Relaxed structures from a DFT study of these cases:
- an O vacancy with added N near the interface of amorphous SiO2 on β-Ga2O3(-201)
- an O vacancy near the interface of amorphous SiO2 on β-Ga2O3(-201)

They can include metastable forms and reference structures, such as a clean host or a free molecule. Learned potentials proposed many of the starting structures, and made any amorphous part.

A periodic cell (Ga60NO155Si33, charge +4, net moment 1 μB), relaxed in r2SCAN:
249
Lattice="10.5862 0 0 0.3246 10.5813 0 0 0 27.0751" pbc="T T T"
Ga 7.993 0.6 0.325
Ga 4.101 6.824 0.27
Ga 10.28 2.906 0.57
Ga 1.755 4.793 0.675
O 9.761 1.139 0.847
O 3.51 5.178 0.916
O 5.812 7.178 0.907
O 8.048 9.417 0.905
O 1.433 3.057 1.137
O 8.968 6.557 1.056
O 2.075 0.386 1.21
Ga 6.372 8.848 1.245
O 10.764 8.905 1.262
O 6.925 1.642 1.393
O 3.043 8.006 1.367
O 4.146 2.421 1.542
O 6.278 4.506 1.498
O 5.141 10.135 1.498
O 9.095 3.86 1.563
O 0.846 5.983 1.715
Ga 7.456 3.245 2.224
Ga 0.119 0.09 2.25
Ga 4.55 4.241 2.296
Ga 6.616 6.154 2.33
Ga 9.033 8.464 2.254
Ga 3.511 9.621 2.349
Ga 5.389 1.144 2.389
Ga 2.366 2.098 2.448
Ga 1.471 7.58 2.399
Ga 9.697 5.478 2.515
O 7.194 8.015 2.975
O 0.742 1.525 3.342
O 1.718 9.349 3.315
O 9.523 10.058 3.273
O 3.497 0.807 3.419
O 5.671 2.857 3.42
O 2.98 3.683 3.395
O 7.966 5.34 3.446
O 5.108 5.737 3.446
O 10.048 7.311 3.417
O 6.363 0.11 3.687
O 8.459 2.31 3.657
O 10.699 4.407 3.745
O 4.511 8.608 3.69
O 2.312 6.58 3.795
Ga 8.049 0.607 4.173
Ga 10.166 2.719 4.161
Ga 1.826 4.861 4.193
Ga 4.026 6.941 4.261
Ga 6.197 9.034 4.253
Ga 5.565 3.089 5.247
Ga 1.534 9.45 5.196
Ga 3.404 0.954 5.269
Ga 7.759 5.253 5.271
Ga 9.943 7.349 5.267
O 5.063 1.431 5.899
O 7.24 3.585 5.854
O 9.434 5.697 5.911
O 1.022 7.818 5.893
O 3.194 9.883 5.876
O 0.033 0.052 6.001
O 10.054 2.837 6.047
O 6.585 6.446 6.046
O 8.747 8.529 6.03
O 7.869 0.731 6.052
O 2.247 2.145 6.081
O 4.428 4.285 6.059
O 1.667 4.957 6.069
O 3.847 7.082 6.124
O 6.016 9.19 6.095
Ga 0.645 1.588 7.027
Ga 8.275 2.484 7.04
Ga 2.868 3.711 7.046
Ga 9.402 10.065 7.038
Ga 6.102 0.377 7.104
Ga 10.488 4.579 7.053
Ga 5.052 5.816 7.072
Ga 2.077 6.707 7.076
Ga 7.217 7.945 7.096
Ga 4.237 8.826 7.102
O 9.45 1.24 8.071
O 1.087 3.356 8.097
O 3.273 5.44 8.085
O 0.544 6.087 8.143
O 5.453 7.609 8.121
O 7.631 9.697 8.088
O 6.751 1.904 8.165
O 8.94 3.973 8.16
O 2.715 8.225 8.195
O 4.847 10.375 8.168
O 1.607 0.528 8.328
O 10.42 8.995 8.338
O 3.878 2.684 8.374
O 6.066 4.786 8.351
O 8.229 6.877 8.37
Ga 3.296 1.016 8.788
Ga 9.954 7.292 8.826
Ga 5.582 3.105 8.928
Ga 7.772 5.172 8.896
Ga 1.525 9.42 8.895
Ga 9.204 1.441 9.897
Ga 0.887 3.545 9.926
Ga 3.117 5.508 9.907
Ga 5.282 7.744 9.946
Ga 7.552 9.803 9.925
O 0.3 1.901 10.468
O 4.726 6.103 10.522
O 6.96 8.178 10.533
O 9.226 10.297 10.459
O 2.588 3.883 10.586
O 3.011 1.045 10.705
O 1.963 6.724 10.706
O 9.841 7.382 10.711
O 6.12 0.415 10.779
O 5.499 3.319 10.798
O 7.624 5.257 10.789
O 10.303 4.612 10.906
O 4.233 8.966 10.927
O 1.494 9.509 10.854
O 8.16 2.452 11.062
Ga 4.442 0.129 11.463
Ga 8.016 7.04 11.599
Ga 1.299 0.926 11.656
Ga 5.711 4.988 11.729
Ga 0.428 6.164 11.723
Ga 2.695 8.132 11.666
Ga 10.254 9.208 11.654
Ga 8.747 4.06 11.935
Ga 6.529 1.977 11.96
Ga 3.553 2.955 12.008
O 8.681 8.661 12.532
O 4.775 1.638 12.6
O 6.373 6.472 12.639
O 10.478 0.197 12.686
O 0.773 7.873 12.835
O 1.954 2.278 12.857
O 4.193 4.52 12.859
O 9.017 5.942 12.931
O 1.426 5.132 12.973
O 3.622 7.352 13.104
O 6.987 3.648 13.153
O 7.513 0.706 13.343
O 9.708 3.001 13.295
Ga 9.253 1.244 13.545
O 4.508 9.984 13.494
Ga 0.846 3.524 13.705
Ga 3.038 5.72 13.703
Ga 7.558 9.493 13.666
N 5.529 9.376 13.769
Ga 5.445 7.377 13.912
Si 8.465 6.535 14.417
O 7.372 7.79 14.522
Si 0.6 7.874 14.48
Si 6.988 3.845 14.822
O 0.938 9.378 14.939
O 1.656 6.788 15.049
O 9.781 7.276 15.026
O 7.826 5.221 15.129
O 0.7 4.147 15.41
O 9.349 0.512 15.461
O 7.669 2.51 15.475
O 5.507 3.975 15.476
O 4.796 7.029 15.528
O 3.102 5.089 15.652
Si 1.467 5.425 15.986
Si 0.57 10.45 16.099
O 1.217 1.141 16.258
Si 8.117 1.26 16.398
O 3.286 2.742 16.373
Si 4.193 4.069 16.416
O 6.943 0.228 16.793
Si 4.84 7.944 16.843
O 3.9 9.293 16.817
O 6.385 8.409 17.093
Si 2.182 1.995 17.297
O 0.88 5.902 17.364
O 0.444 9.586 17.424
O 8.961 1.68 17.674
O 4.463 4.55 17.928
Si 6.783 9.711 17.97
O 4.235 7.117 18.095
O 3.088 1.029 18.179
O 8.149 4.093 18.176
O 1.351 2.956 18.293
Si 3.821 10.071 18.272
O 9.124 6.391 18.742
O 6.467 6.048 18.791
Si 10.739 6.244 18.791
O 5.391 10.074 18.765
Si 8.506 2.68 18.873
Si 4.866 5.848 18.872
Si 0.964 9.21 18.944
O 8.023 9.458 18.968
Si 7.896 5.4 19.121
O 2.557 9.451 19.095
O 0.743 7.653 19.252
O 7.127 2.121 19.511
Si 0.685 3.417 19.729
O 0.569 5.03 19.75
O 9.788 2.767 19.84
O 10.52 10.088 19.837
Si 8.976 9.735 20.273
O 4.305 5.82 20.373
O 7.872 4.892 20.647
Si 6.896 1.513 21.016
O 1.524 2.999 21.015
O 7.996 0.348 21.111
O 5.389 0.95 21.166
O 9.107 8.483 21.287
O 3.257 10.304 21.721
Si 7.276 4.291 22.043
Si 4.381 5.55 21.995
O 7.307 2.672 22.056
Si 4.128 0.784 22.172
O 5.721 4.678 22.218
O 3.521 2.243 22.422
Si 2.329 3.309 22.389
O 3.016 4.768 22.392
O 0.87 8.774 22.534
Si 9.815 8.605 22.753
Si 2.137 9.771 22.83
O 4.506 6.859 22.953
O 8.244 4.87 23.188
O 1.151 0.554 23.367
O 9.235 9.947 23.48
O 4.715 0.303 23.599
O 9.328 7.294 23.57
O 1.339 3.111 23.687
O 3.058 9.174 24.017
Si 8.252 6.191 24.118
O 6.731 6.662 24.246
Si 0.814 1.741 24.375
Si 5.196 7.115 24.429
O 9.816 1.607 24.693
Si 4.396 9.862 24.653
Si 8.929 0.223 24.843
O 5.419 8.666 24.918
O 7.605 0.679 25.632
O 8.689 5.782 25.612
O 4.266 6.476 25.586
O 1.507 1.5 25.856
O 9.902 9.732 25.915
O 3.69 0.051 26.045
O 0.224 7.243 26.31
O 1.794 9.405 26.336
Si 2.196 0.238 26.623
O 10.719 4.651 26.707
Si 9.769 6.055 26.741
Si 0.356 8.802 26.667

A periodic cell (Ga60NO155Si33, charge +4, net moment 1 μB), relaxed in r2SCAN:
249
Lattice="10.5862 0 0 0.3246 10.5813 0 0 0 27.0751" pbc="T T T"
Ga 8.001 0.602 0.324
Ga 4.108 6.826 0.263
Ga 10.291 2.906 0.559
Ga 1.762 4.798 0.668
O 9.769 1.14 0.847
O 3.517 5.181 0.917
O 5.819 7.18 0.903
O 8.056 9.42 0.909
O 1.441 3.063 1.137
O 8.972 6.552 1.051
O 2.079 0.39 1.209
Ga 6.379 8.85 1.237
O 10.767 8.904 1.261
O 6.938 1.644 1.398
O 3.053 8.01 1.363
O 4.155 2.424 1.541
O 6.289 4.508 1.496
O 5.151 10.139 1.495
O 9.11 3.856 1.566
O 0.857 5.986 1.714
Ga 0.13 0.093 2.245
Ga 7.468 3.249 2.224
Ga 4.56 4.246 2.294
Ga 6.628 6.157 2.325
Ga 9.042 8.468 2.256
Ga 3.522 9.624 2.342
Ga 5.399 1.147 2.388
Ga 2.375 2.103 2.446
Ga 1.482 7.583 2.393
Ga 9.709 5.479 2.507
O 7.204 8.015 2.973
O 0.753 1.528 3.343
O 1.73 9.351 3.311
O 9.536 10.062 3.274
O 3.51 0.813 3.418
O 5.684 2.862 3.42
O 2.992 3.687 3.396
O 7.978 5.34 3.443
O 5.121 5.74 3.445
O 10.057 7.312 3.417
O 6.372 0.114 3.689
O 8.469 2.316 3.663
O 10.71 4.415 3.748
O 4.522 8.613 3.689
O 2.323 6.586 3.795
Ga 8.06 0.611 4.168
Ga 10.179 2.726 4.155
Ga 1.839 4.866 4.192
Ga 4.038 6.945 4.258
Ga 6.209 9.034 4.25
Ga 5.583 3.095 5.244
Ga 1.556 9.45 5.19
Ga 3.43 0.956 5.267
Ga 7.776 5.259 5.268
Ga 9.961 7.347 5.268
O 5.086 1.439 5.906
O 7.258 3.593 5.857
O 9.449 5.697 5.919
O 1.039 7.822 5.895
O 3.213 9.886 5.875
O 0.054 0.052 5.997
O 7.888 0.734 6.05
O 10.076 2.843 6.047
O 6.605 6.453 6.045
O 8.766 8.529 6.034
O 2.276 2.15 6.084
O 4.449 4.289 6.064
O 1.687 4.962 6.072
O 3.866 7.084 6.124
O 6.036 9.192 6.094
Ga 0.674 1.588 7.012
Ga 8.298 2.49 7.028
Ga 9.422 10.061 7.029
Ga 6.126 0.379 7.104
Ga 2.892 3.717 7.051
Ga 10.51 4.583 7.059
Ga 5.074 5.822 7.07
Ga 2.095 6.71 7.079
Ga 7.236 7.95 7.101
Ga 4.258 8.83 7.101
O 9.478 1.24 8.051
O 1.115 3.364 8.099
O 3.296 5.442 8.09
O 0.56 6.096 8.146
O 5.475 7.612 8.125
O 7.649 9.707 8.093
O 6.794 1.905 8.181
O 8.962 3.962 8.181
O 2.736 8.228 8.191
O 4.867 10.381 8.162
O 1.625 0.533 8.324
O 6.092 4.792 8.343
O 10.437 9.004 8.345
O 3.905 2.687 8.387
O 8.251 6.881 8.373
Ga 3.316 1.016 8.793
Ga 9.972 7.3 8.841
Ga 5.613 3.111 8.925
Ga 7.794 5.18 8.9
Ga 1.547 9.421 8.891
Ga 9.246 1.43 9.856
Ga 0.915 3.566 9.926
Ga 3.16 5.508 9.913
Ga 7.545 9.84 9.933
Ga 5.321 7.743 9.953
O 0.319 1.921 10.463
O 4.772 6.096 10.523
O 6.995 8.198 10.53
O 9.231 10.311 10.465
O 2.623 3.882 10.594
O 3.005 1.012 10.698
O 2.003 6.726 10.7
O 9.864 7.395 10.728
O 6.104 0.461 10.77
O 5.63 3.344 10.788
O 7.669 5.265 10.797
O 10.342 4.645 10.9
O 4.268 8.968 10.922
O 1.513 9.495 10.851
O 8.301 2.334 11.263
Ga 4.441 0.132 11.483
Ga 1.327 0.925 11.642
Ga 8.04 7.087 11.631
Ga 0.491 6.173 11.736
Ga 2.732 8.14 11.656
Ga 10.28 9.195 11.657
Ga 5.741 4.997 11.764
Ga 6.47 2.015 11.981
Ga 8.782 4.164 11.967
Ga 3.495 3.015 12.092
O 10.466 0.235 12.634
O 4.718 1.687 12.584
O 6.404 6.51 12.628
O 8.713 8.694 12.568
O 0.79 7.856 12.841
O 1.922 2.29 12.873
O 4.207 4.565 12.878
O 9.017 5.954 12.95
Ga 9.124 1.415 12.961
O 1.477 5.134 12.996
O 3.653 7.394 13.098
O 6.958 3.655 13.17
O 7.472 0.728 13.322
O 9.703 3.113 13.307
O 4.61 10.073 13.548
Ga 0.846 3.545 13.759
Ga 3.069 5.78 13.771
N 5.625 9.442 13.824
Ga 7.697 9.529 13.812
Ga 5.489 7.444 13.887
Si 8.477 6.509 14.459
Si 0.613 7.864 14.491
O 7.417 7.788 14.561
Si 6.97 3.808 14.854
O 0.912 9.375 14.916
O 9.818 7.216 15.049
O 7.806 5.198 15.141
O 1.697 6.797 15.064
O 0.689 4.182 15.447
O 7.647 2.474 15.485
O 5.479 3.927 15.499
O 4.791 7.037 15.47
O 9.193 0.28 15.55
O 3.108 5.082 15.697
Si 1.48 5.444 16.024
Si 0.455 10.402 16.1
O 1.07 1.135 16.25
O 3.207 2.705 16.349
Si 8.07 1.19 16.388
Si 4.16 4 16.437
O 6.821 0.247 16.816
Si 4.801 7.908 16.824
O 3.84 9.236 16.821
O 6.334 8.391 17.105
Si 2.083 1.957 17.265
O 0.89 5.941 17.392
O 0.481 9.491 17.411
O 8.905 1.637 17.67
O 4.438 4.456 17.957
O 4.191 7.022 18.032
Si 6.71 9.708 17.976
O 2.981 0.971 18.132
O 8.142 4.075 18.161
O 1.304 2.942 18.283
Si 3.754 10.028 18.267
O 9.092 6.383 18.719
O 6.436 6.007 18.759
Si 10.707 6.236 18.809
O 5.316 10.05 18.774
Si 8.471 2.654 18.854
Si 4.839 5.79 18.853
Si 0.938 9.171 18.952
O 7.96 9.458 18.968
Si 7.873 5.38 19.1
O 2.531 9.396 19.134
O 0.697 7.629 19.325
O 7.083 2.134 19.507
Si 0.639 3.389 19.721
O 0.511 5.001 19.748
O 9.747 2.73 19.834
O 10.478 10.079 19.801
Si 8.938 9.736 20.253
O 4.288 5.808 20.36
O 7.847 4.891 20.634
Si 6.873 1.518 21.009
O 1.489 2.986 21.008
O 7.979 0.357 21.097
O 5.369 0.947 21.163
O 9.073 8.493 21.28
O 3.233 10.306 21.719
Si 7.258 4.29 22.03
Si 4.361 5.543 21.982
O 7.287 2.672 22.055
Si 4.106 0.785 22.164
O 5.702 4.675 22.213
O 3.498 2.244 22.411
Si 2.303 3.307 22.373
O 2.992 4.766 22.375
O 0.845 8.781 22.523
Si 9.789 8.614 22.739
Si 2.116 9.77 22.824
O 4.488 6.851 22.945
O 8.229 4.874 23.173
O 1.134 0.55 23.375
O 9.216 9.955 23.477
O 4.692 0.305 23.593
O 9.308 7.302 23.562
O 1.322 3.111 23.682
O 3.037 9.169 24.012
Si 8.24 6.192 24.106
O 6.717 6.658 24.248
Si 0.801 1.744 24.374
Si 5.181 7.11 24.417
Si 4.377 9.859 24.642
O 9.804 1.611 24.701
Si 8.917 0.226 24.84
O 5.401 8.662 24.905
O 7.596 0.679 25.637
O 8.688 5.779 25.599
O 4.256 6.473 25.581
O 1.497 1.507 25.858
O 9.893 9.734 25.912
O 3.681 0.048 26.039
O 10.807 7.245 26.306
O 1.787 9.411 26.338
Si 2.19 0.243 26.619
O 10.723 4.653 26.702
Si 9.767 6.054 26.728
Si 0.35 8.804 26.662

A periodic cell (Ga60NO155Si33, charge +3, net moment 2 μB), relaxed in r2SCAN:
249
Lattice="10.5862 0 0 0.3246 10.5813 0 0 0 27.0751" pbc="T T T"
Ga 7.994 0.605 0.339
Ga 4.1 6.826 0.285
Ga 10.266 2.908 0.602
Ga 1.757 4.78 0.673
O 9.771 1.132 0.838
O 3.503 5.183 0.899
O 5.815 7.183 0.907
O 8.055 9.413 0.897
O 8.978 6.556 1.052
O 2.061 0.354 1.218
O 1.409 3.062 1.155
Ga 6.378 8.852 1.264
O 10.768 8.898 1.265
O 6.955 1.644 1.415
O 3.047 8.007 1.383
O 4.112 2.401 1.477
O 6.292 4.501 1.473
O 5.141 10.123 1.508
O 9.09 3.861 1.597
O 0.854 5.972 1.731
Ga 4.554 4.107 2.214
Ga 0.149 0.104 2.251
Ga 5.319 1.228 2.303
Ga 7.444 3.251 2.275
Ga 6.58 6.133 2.332
Ga 9.035 8.476 2.258
Ga 2.471 2.112 2.395
Ga 1.479 7.574 2.401
Ga 3.522 9.625 2.373
Ga 9.697 5.479 2.516
O 7.193 8.026 2.979
O 0.788 1.531 3.333
O 1.712 9.336 3.325
O 9.527 10.073 3.266
O 3.484 0.757 3.448
O 5.78 2.889 3.449
O 2.987 3.682 3.439
O 5.093 5.699 3.43
O 10.046 7.315 3.423
O 7.963 5.357 3.452
O 6.332 0.148 3.668
O 8.497 2.323 3.69
O 4.505 8.595 3.714
O 10.687 4.434 3.785
O 2.298 6.599 3.829
Ga 8.023 0.626 4.13
Ga 10.216 2.713 4.142
Ga 1.837 4.861 4.18
Ga 4.038 6.91 4.243
Ga 6.187 9.071 4.229
Ga 5.6 3.1 5.234
Ga 1.563 9.441 5.19
Ga 3.432 0.951 5.264
Ga 7.781 5.254 5.269
Ga 9.966 7.339 5.267
O 5.077 1.455 5.933
O 7.262 3.607 5.905
O 9.442 5.704 5.949
O 1.029 7.827 5.926
O 3.203 9.889 5.913
O 0.063 0.044 6.006
O 7.882 0.73 6.041
O 8.773 8.519 6.045
O 2.288 2.135 6.115
O 10.089 2.84 6.052
O 4.465 4.279 6.087
O 1.688 4.959 6.08
O 6.611 6.445 6.06
O 3.868 7.074 6.125
O 6.036 9.196 6.091
Ga 0.679 1.582 7.009
Ga 8.31 2.482 7.014
Ga 2.9 3.712 7.044
Ga 9.422 10.059 7.01
Ga 6.13 0.378 7.089
Ga 10.522 4.574 7.051
Ga 5.078 5.815 7.066
Ga 2.101 6.699 7.069
Ga 7.236 7.949 7.09
Ga 4.263 8.822 7.091
O 9.48 1.232 8.042
O 1.118 3.36 8.106
O 3.298 5.439 8.093
O 5.478 7.613 8.124
O 7.648 9.704 8.09
O 6.811 1.894 8.204
O 8.977 3.946 8.208
O 0.567 6.086 8.163
O 2.745 8.215 8.207
O 4.875 10.372 8.178
O 1.616 0.536 8.347
O 3.904 2.692 8.408
O 6.087 4.799 8.369
O 8.243 6.885 8.389
O 10.428 9.01 8.36
Ga 3.319 1.014 8.773
Ga 9.972 7.297 8.825
Ga 5.619 3.105 8.915
Ga 7.801 5.173 8.887
Ga 1.549 9.414 8.874
Ga 9.227 1.442 9.834
Ga 0.899 3.571 9.918
Ga 3.149 5.513 9.905
Ga 5.31 7.753 9.942
Ga 7.534 9.848 9.92
O 0.292 1.933 10.474
O 4.752 6.114 10.533
O 6.978 8.213 10.543
O 9.211 10.331 10.476
O 2.603 3.895 10.6
O 3.001 1.028 10.695
O 1.997 6.729 10.708
O 9.857 7.4 10.722
O 6.099 0.463 10.779
O 5.612 3.344 10.792
O 7.658 5.267 10.797
O 1.508 9.499 10.849
O 10.331 4.649 10.905
O 4.262 8.972 10.933
O 8.287 2.341 11.259
Ga 4.432 0.137 11.475
Ga 1.319 0.923 11.624
Ga 8.033 7.088 11.615
Ga 10.272 9.199 11.639
Ga 5.731 5.005 11.746
Ga 0.48 6.179 11.728
Ga 2.724 8.146 11.653
Ga 6.457 2.02 11.98
Ga 8.773 4.17 11.964
Ga 3.489 3.007 12.067
O 10.462 0.234 12.631
O 4.709 1.683 12.591
O 6.398 6.505 12.633
O 8.712 8.692 12.564
O 0.782 7.859 12.837
Ga 9.117 1.417 12.917
O 1.916 2.288 12.866
O 4.2 4.558 12.87
O 9.009 5.959 12.947
O 1.46 5.138 12.996
O 3.642 7.395 13.104
O 6.954 3.653 13.174
O 7.47 0.735 13.327
O 9.692 3.113 13.303
O 4.594 10.075 13.559
Ga 0.837 3.539 13.744
Ga 3.06 5.77 13.746
N 5.613 9.444 13.82
Ga 7.681 9.532 13.787
Ga 5.476 7.445 13.88
Si 8.466 6.518 14.45
Si 0.604 7.867 14.484
O 7.408 7.798 14.556
Si 6.969 3.812 14.851
O 0.911 9.377 14.913
O 9.807 7.223 15.045
O 7.8 5.206 15.14
O 1.686 6.8 15.061
O 0.69 4.175 15.438
O 7.644 2.482 15.494
O 5.477 3.93 15.499
O 4.803 7.043 15.477
O 9.196 0.283 15.564
O 3.106 5.087 15.685
Si 1.475 5.443 16.009
Si 0.457 10.403 16.097
O 1.075 1.134 16.254
Si 8.072 1.195 16.387
O 3.203 2.714 16.359
Si 4.157 4.011 16.431
O 6.821 0.256 16.822
Si 4.814 7.917 16.825
O 3.858 9.25 16.818
O 6.346 8.396 17.118
Si 2.081 1.96 17.271
O 0.886 5.933 17.381
O 0.493 9.488 17.406
O 8.899 1.643 17.677
O 4.435 4.472 17.95
O 4.195 7.039 18.036
Si 6.719 9.717 17.983
O 2.982 0.976 18.138
O 8.127 4.079 18.159
O 1.295 2.937 18.291
Si 3.764 10.034 18.267
O 9.089 6.387 18.707
O 6.435 6.017 18.761
Si 10.704 6.237 18.796
O 5.323 10.06 18.779
Si 8.455 2.659 18.855
Si 4.837 5.801 18.852
Si 0.951 9.168 18.945
O 7.97 9.471 18.975
Si 7.87 5.386 19.098
O 2.544 9.389 19.128
O 0.702 7.626 19.312
O 7.07 2.137 19.514
Si 0.623 3.393 19.724
O 0.501 5.005 19.739
O 9.73 2.74 19.835
O 10.499 10.081 19.794
Si 8.96 9.746 20.254
O 4.285 5.81 20.356
O 7.852 4.898 20.631
Si 6.889 1.515 21.019
O 1.455 3 21.021
O 8.023 0.382 21.091
O 5.407 0.9 21.188
O 9.088 8.504 21.28
O 3.259 10.285 21.713
Si 7.266 4.296 22.032
Si 4.364 5.544 21.98
O 7.294 2.678 22.057
Si 4.113 0.783 22.159
O 5.708 4.675 22.199
O 3.517 2.259 22.308
Si 2.31 3.305 22.365
O 2.993 4.767 22.368
O 0.859 8.776 22.522
Si 9.801 8.62 22.746
Si 2.136 9.761 22.825
O 4.492 6.85 22.934
O 8.245 4.876 23.167
O 1.162 0.554 23.347
O 9.235 9.964 23.476
O 4.643 0.376 23.628
O 9.307 7.306 23.553
O 1.37 3.093 23.693
O 3.055 9.162 24.01
Si 8.246 6.192 24.11
O 6.715 6.628 24.233
Si 0.847 1.723 24.387
Si 5.193 7.127 24.405
Si 4.391 9.861 24.646
O 9.85 1.593 24.71
O 5.464 8.69 24.804
Si 8.945 0.221 24.855
O 7.623 0.687 25.637
O 8.693 5.791 25.6
O 4.258 6.547 25.582
O 1.566 1.472 25.843
O 9.904 9.706 25.903
O 4.037 10.556 26.074
O 0.232 7.233 26.308
O 1.793 9.394 26.329
Si 2.22 0.211 26.642
O 10.705 4.647 26.711
Si 9.77 6.052 26.74
Si 0.36 8.791 26.673
